DFT (PBE) run on Li2CoSiO4 [Pmn21] finished: largest atom-resolved magnetic moment = 2.35 Bohr magnetons, μ0M = 0.00 T, magnetic energy difference ΔE = E_other − EFM (lowest-energy other order) = -13 meV per magnetic atom
r2SCAN+U+rVV10 fit to orders, Monte Carlo run on Fe(OH)3 [#9], transition: Néel finished: antiferromagnetic ordering temperature T_N by total-energy mapping = 410 K; vs experiment: Fe(OH)3 (bernalite): Néel temperature = 154 °C
r2SCAN meta-GGA run on Cr5ReSi2 [#115] finished: bulk modulus = 179 GPa
r2SCAN+rVV10 run on CsHgIn2Sb3 [P42/mmc] finished: cell volume per atom = 37 A^3/atom
RPBE against the same mixture run on Na3La3Mo20S46 [#1], compare: mixture finished: RPBE energy relative to the mixture of competing phases = 29 meV per atom
r2SCAN meta-GGA run on Au3Ti4N3 [R-3m] finished: ΔEf = -1.3 eV/atom
HSE06 hybrid DFT run on RbTlH2 [#63] finished: calculated smallest direct band-gap energy Eg,dir = 0.32 eV
r2SCAN meta-GGA run on CoMn2NbO6 [#146] finished: ΔEf = -2.1 eV/atom
r2SCAN meta-GGA run on PbAuF3 [#62] finished: cell volume per atom = 17 A^3/atom
r2SCANh run on Na2LiScO2(N3)2 [#8] finished: calculated energy gap = 4.2 eV
r2SCAN+rVV10 run on NaOH [P21/m] finished: ΔEf = -1.5 eV/atom; vs experiment: NaOH (rhombic, Cmcm): formation enthalpy = -425 kJ/mol, or -1.47 eV/atom (298 K)
r2SCAN+rVV10 run on LaYSi2Te6 [#146] finished: cell volume per atom = 35 A^3/atom
r2SCAN+rVV10 run on CsFeSnS3 [#69] finished: calculated energy gap = 0.3 eV
r2SCAN+rVV10 run on RbMo4O12 [#12], without spin polarization finished: cell volume per atom = 15 A^3/atom
r2SCAN+U run on Ni5VO8 [#216] finished: density ρ = 5.57 g/cm3
DFT (PBE) run on UHfTc2 [Fm-3m] finished: cell volume per atom = 18 A^3/atom